WPtAl [I-4m2] / r²SCAN / unit-cell parameter a: 4.081 Å / lattice constant c: 21.97 Å
AgCl3Na2 [I4/mmm] / r²SCAN / unit-cell parameter a: 3.937 Å / lattice constant c: 16.72 Å
Zr2NbIn, (110) film, about 12 Å thick / PBEsol / unit-cell parameter a: 4.973 Å / cell parameter along the b axis: 6.652 Å / ⟨d_NN⟩: 2.902 Å / height difference Δz between the highest and lowest atoms: 10.17 Å
MnGaGe [P4/nmm], Ti substituting for Mn, 1 in 8 / PBEsol / unit-cell parameter a: 3.889 Å / lattice constant c: 5.870 Å / average bond length at the dopant site (12 nearest neighbors): 2.670 Å / volume change per atom: 2.663 %
IrIn6Se2S [P1], Br substituting for Se (5-fold site), 1 in 6 / PBEsol / unit-cell parameter a: 6.608 Å / cell parameter along the b axis: 6.712 Å / lattice constant c: 7.678 Å / average bond length at the dopant site (5 nearest neighbors): 3.175 Å / volume change per atom: 1.631 %
chalcopyrite magnesium germanium diarsenide, Nb_Mg, on 1 of 10 sublattice sites / r²SCAN / unit-cell parameter a: 5.939 Å / lattice constant c: 11.21 Å / average bond length at the dopant site (4 nearest neighbors): 2.525 Å / volume change per atom: 0.231 %
Ca3Pd4Y [P4/mmm] / PBEsol / unit-cell parameter a: 3.473 Å / lattice constant c: 13.89 Å / ρ: 6.292 g/cm^3 / ⟨d_NN⟩: 2.973 Å / mean Y–neighbor distance (8 nearest neighbors): 2.931 Å
Al2In4N3P3 [Cm] / r²SCAN / unit-cell parameter a: 6.422 Å / cell parameter along the b axis: 11.13 Å / lattice constant c: 6.163 Å
Hf2IrMn [Fm-3m] / r²SCAN / unit-cell parameter a: 6.412 Å
GaIr2Ni4Si [P-4m2] / r²SCAN / unit-cell parameter a: 3.778 Å / lattice constant c: 6.743 Å
As4Ca2Cu3Mg [P-4m2], Ni_Cu (4-fold site), on 1 of 12 sublattice sites / r²SCAN / unit-cell parameter a: 4.220 Å / lattice constant c: 10.40 Å / average bond length at the dopant site (4 nearest neighbors): 2.576 Å / volume change per atom: -0.786 %
AlAu2BaGa [Cmme], Cd_Au (4-fold site), on 1 of 12 sublattice sites / PBEsol / unit-cell parameter a: 6.500 Å / cell parameter along the b axis: 6.532 Å / lattice constant c: 10.49 Å / average bond length at the dopant site (4 nearest neighbors): 2.755 Å / volume change per atom: 0.678 %
In4GaAl3P8 [Cm], Tl substituting for Al (site 2 of 2), 1 in 6 / r²SCAN / unit-cell parameter a: 13.99 Å / cell parameter along the b axis: 8.094 Å / lattice constant c: 7.007 Å / average bond length at the dopant site (4 nearest neighbors): 2.579 Å / volume change per atom: 1.846 %
Pt3AgO6 [Cmmm] / r²SCAN / unit-cell parameter a: 7.254 Å / cell parameter along the b axis: 10.35 Å / lattice constant c: 3.134 Å / ρ: 11.13 g/cm^3 / ⟨d_NN⟩: 2.036 Å / mean Pt–neighbor distance (4 nearest neighbors): 2.015 Å
ZnGeAs2 (zinc germanium diarsenide) [P-4m2], In_Ge, on 1 of 8 sublattice sites / r²SCAN / unit-cell parameter a: 3.998 Å / lattice constant c: 5.707 Å / average bond length at the dopant site (4 nearest neighbors): 2.620 Å / volume change per atom: 1.248 %
CN6Zr7 [C2/m] / r²SCAN / unit-cell parameter a: 5.645 Å / cell parameter along the b axis: 3.259 Å / lattice constant c: 18.67 Å
I6Mg2V [P-1], Cl_I (next to 3 Mg), on 1 of 24 sublattice sites / r2SCAN+D3(BJ) / unit-cell parameter a: 4.107 Å / cell parameter along the b axis: 8.347 Å / lattice constant c: 9.288 Å / average bond length at the dopant site (3 nearest neighbors): 2.571 Å / volume change per atom: -1.087 %
IORb3 [Pm-3m], S_I, on 1 of 8 sublattice sites / r²SCAN / unit-cell parameter a: 5.537 Å / average bond length at the dopant site (12 nearest neighbors): 3.696 Å / volume change per atom: -2.083 %
ordered Sc3SiTe1.5Se0.5 [P-1] / r²SCAN / unit-cell parameter a: 3.984 Å / cell parameter along the b axis: 8.125 Å / lattice constant c: 9.042 Å
Pt2CuAl [P4/mmm], Mn substituting for Cu, 25% Mn / PBEsol / unit-cell parameter a: 3.947 Å / lattice constant c: 3.532 Å / average bond length at the dopant site (12 nearest neighbors): 2.710 Å / volume change per atom: 1.052 %
CrIr [P4/mmm] / PBEsol / unit-cell parameter a: 2.642 Å / lattice constant c: 3.649 Å / ρ: 15.93 g/cm^3 / ⟨d_NN⟩: 2.611 Å / minimum interatomic distance: 2.611 Å
CaMg2PBi [P3m1], Ag substituting for Mg (4-fold site), 1 in 18 / r²SCAN / unit-cell parameter a: 4.460 Å / lattice constant c: 7.410 Å / average bond length at the dopant site (4 nearest neighbors): 2.803 Å / volume change per atom: -0.400 %
CuN2P [I-42d], Au_P, on 1 of 8 sublattice sites / r²SCAN / unit-cell parameter a: 4.483 Å / lattice constant c: 7.953 Å / average bond length at the dopant site (4 nearest neighbors): 2.115 Å / volume change per atom: 4.395 %
Ga2N2TaTi3 [P3m1] / r²SCAN / unit-cell parameter a: 3.000 Å / lattice constant c: 13.44 Å